r2SCAN gives the Al2SSi (110) surface in I-42d (3.9 Å thick film) a calculated minimum direct band gap of 1.808 eV.
r2SCAN gives Ag2Au3CuI8 in C2 a ΔH_f of -0.25 eV atom⁻¹.
optPBE-vdW gives the (101) surface of Hf4SnGe in P4/mcc (4.2 Å film) (remark: doubtful: it includes the strain energy of another functional's geometry) a surface energy γ of 1.68 J m-2.
r2SCAN gives a neutral Zr_Sn center (6-fold site) in CuSnZr in P31m (supercell size: 27 atoms) an average DOS within approximately ±0.4 eV of the Fermi level of 0.539 states/eV per atom.
HSE06 predicts that the (100) surface of HfCoSi in I4/mmm (7.4 Å film) (remark: doubtful: it includes the strain energy of another functional's geometry) has a surface energy γ of 2.63 J m-2.
HSEsol gives a Fe_Ir center in Ca2IrLaSr in P2/m (site fraction 1/6) an average DOS within approximately ±0.4 eV of the Fermi level of 0.617 states/eV per atom, a degree of spin polarisation around E_F of -0.24 % and a maximum spin magnetic moment on a single atom of 3.108 μB.
HSE06 gives a (101)-cut slab of HfPt2 (thickness ≈ 13 Å, indexed as {301} in the underlying tetragonal cell) an electron work function of 4.70 eV.
PET-OMat-S (machine-learned potential) predicts that Al3B4N7 in R3m has a bulk elastic modulus of 257 GPa.
HSE06+D3 gives a two-dimensional crystal of Mo2Nb2O11 in R-3m (2-layer slab) a conduction band minimum below the vacuum level of 6.17 eV.
HSE06 predicts that HfO4V in Pmc2_1 has a net magnetization of 0.17 μ_B/atom.
HSE06 gives the Mo3Ta4 (100) surface in C2/m (5.1 Å thick film) (remark: doubtful: it includes the strain energy of another functional's geometry) a surface energy γ of 3.12 J m-2.
r2SCAN predicts that a neutral Va_C center in CNiPtY2 in P4/mmm (supercell size: 30 atoms) has an average DOS within approximately ±0.4 eV of the Fermi level of 0.515 states/eV per atom.
r²SCAN+D3(BJ) gives a two-dimensional crystal of S3SbSc in P2_1/m (2-layer slab) an average nearest-neighbour interatomic distance of 2.546 Å, a distance between the outermost atomic planes of 15.27 Å and an average layer-to-layer distance of 9.110 Å.
HSE06 predicts that a neutral Va_H center (next to 9 H and 3 Lu) in trigonal lutetium(III) hydride (supercell size: 24 atoms) (remark: doubtful: the moment doesn't fit the electron count, so bands are partly filled on this k-mesh) has a calculated largest E_g near the Fermi energy of 0.242 eV, a calculated highest occupied to lowest unoccupied eigenvalue gap of 0.000 eV, a net spin magnetisation per cell of 0.750 μB and a maximum spin magnetic moment on a single atom of 0.043 μB.
PET-OMat-S (machine-learned potential) gives a Sn_Ta center in MAX-phase CGaTa2 (site fraction 1/16) a ΔE_sub of 4.27 eV.
rSCAN predicts that a Pb_Bi center in elemental bismuth-I (site fraction 1/32) (remark: doubtful) has an average DOS within approximately ±0.4 eV of the Fermi level of 0.238 states/eV per atom.
OFR2 predicts that a neutral Va_Mo center (site 1 of 2) in Mo2NbS8Ta in Pmm2 (supercell size: 24 atoms) has an average DOS within approximately ±0.4 eV of the Fermi level of 0.705 states/eV per atom.
HSE06 predicts that Sb substituting for Te (next to 5 Pb and 1 Sn) in Pb3Sn2HgTe6 in Pm (1 in 12) (remark: doubtful: the cells may differ in a second way, such as a distortion that only some of them made, so their differences needn't come from the stated change) has an average DOS within approximately ±0.4 eV of the Fermi level of 0.272 states/eV per atom.
r2SCAN predicts that a Pb_Ga center (2-fold site) in iron trigallide in P4_2/mnm (doped with 4.17% lead) (remark: doubtful) has a cell length a of 6.252 Å, a unit-cell parameter c of 6.506 Å, an average distance from the impurity site to the 2 nearest atoms of 2.482 Å and a lattice volume change on a per-atom basis of 2.344 %.
r²SCAN+D3(BJ)-ATM+SOC predicts that Hg2S4SeZn3 in I-4m2 has an effective mass of electrons of 0.11 mₑ.
SevenNet-l3i5 (machine-learned potential) gives Ca5Mg4Sr in P4/mmm (remark: without LO-TO splitting) a highest phonon wavenumber at q = 0 (without LO–TO splitting) of 173 cm^-1.
r2SCAN predicts that AgCl4F2FrSn in C2 has a cell volume per atom of 29.3 A^3/atom.
AM05 predicts that a neutral Va_Cd center (site 4 of 4) in Cd2MgS3 in Cm (36 atoms per supercell, pure elements as reference) (remark: doubtful: it includes the strain energy of another functional's geometry) has an E_form of 4.30 eV.
r²SCAN+D3(BJ) predicts that a two-dimensional crystal of Se8V3W in Cm (1 monolayer) has a cleavage energy of 0.46 J m-2.